Calculated properties

## Li4Pd3PtO8 in C2/m
r2SCAN results
average Li Bader charge: 0.91 e
average Pd Bader charge: 1.04 e
average Pt Bader charge: 1.55 e
average O Bader charge: -1.04 e